gas-phase reaction AsCl → As + Cl | a collision-limit estimate on r²SCAN-D4//PBE0-D3(BJ) (remark: not checked against measurements) | log10 k∞ (s⁻¹), upper bound, 200 °C: -20.7 | log10 k∞ (s⁻¹), upper bound, 300 °C: -14.5 | log10 k∞ (s⁻¹), upper bound, 400 °C: -10.2
amorphous In-Zn oxide (In:Zn = 5:1), O atom (bonded to 3 In and 1 Zn at 2.04 to 2.18 Å), defect-free, quenched sample 1 | LAK on r²SCAN geometries (remark: such values missed their lab check; a learned potential made the glass; the sign means little, as η is near 1) | NQCC C_Q for ¹⁷O: 0.92 MHz